Simulation summary

Compound & Symmetry & System & Method & Clamped-ion permittivity ε∞ used for AMSET transport calculations \\
\hline
AgZn2InSe4 & I-42m & temperature: 900, bands: hse06, carriers: electrons, doping: 19 & perturbation theory (r2SCAN) & 7.3 \\
SbAs3Se6 & P21/m & - & perturbation theory (r2SCAN) & 15.6 \\
orthorhombic perovskite lanthanum indium oxide & - & - & perturbation theory (r2SCAN) & 4.5 \\
tin niobate (SnNb2O6) & C2/c & - & perturbation theory (r2SCAN) & 6.2 \\
columbite-type calcium metaniobate & - & - & perturbation theory (r2SCAN) & 4.4 \\
Zn2BeO3 & Imm2 & - & perturbation theory (r2SCAN) & 3.8 \\
Sr2Bi2Te5 & P-3m1 & - & perturbation theory (r2SCAN) & 11.8 \\
Na2GeS3 & P21/c & - & perturbation theory (r2SCAN) & 4.0 \\
CuAl3As2Se2 & P-4m2 & - & perturbation theory (r2SCAN) & 7.6 \\
Y3GaO6 & Cmc21 & - & perturbation theory (r2SCAN) & 3.8 \\
arsenopyrite-type FeAsTe & - & - & perturbation theory (r2SCAN) & 21.3 \\
MgIn2N2 & R-3m & - & perturbation theory (r2SCAN) & 9.0 \\
Rb2ZrTe3 & P21/c & - & perturbation theory (r2SCAN) & 9.0 \\
zinc-blende magnesium telluride & - & - & perturbation theory (r2SCAN) & 5.0 \\
chalcopyrite BeSnAs2 & I-42d & temperature: 900, bands: hse06, carriers: holes, doping: 19 & perturbation theory (r2SCAN) & 11.4 \\
ordered ZnSe0.75S0.25 & P-43m & temperature: 600, bands: hse06, carriers: holes, doping: 19 & perturbation theory (r2SCAN) & 6.1 \\